* SrRuO3 [P21/m]: r²SCAN Sr-site V$_{zz}$ -5.60 ×10²¹ V/m², (V$_{xx}$ − V$_{yy}$)/V$_{zz}$ at the Sr site 0.16, Sr NQCC (absolute value) 41.3 MHz, frequency of the uppermost Sr NQR line 6.87 MHz, Ru-site V$_{zz}$ 4.27 ×10²¹ V/m², (V$_{xx}$ − V$_{yy}$)/V$_{zz}$ at the Ru site 0.24
* orthorhombic VCuRb$_{2}$S$_{4}$ [Fddd]: r2SCAN+rVV10 Rb-site V$_{zz}$ -0.91 ×10²¹ V/m², (V$_{xx}$ − V$_{yy}$)/V$_{zz}$ at the Rb site 0.92, Rb NQCC (absolute value) 2.94 MHz, frequency of the uppermost Rb NQR line 1.67 MHz, Cu-site V$_{zz}$ -1.56 ×10²¹ V/m², (V$_{xx}$ − V$_{yy}$)/V$_{zz}$ at the Cu site 0.45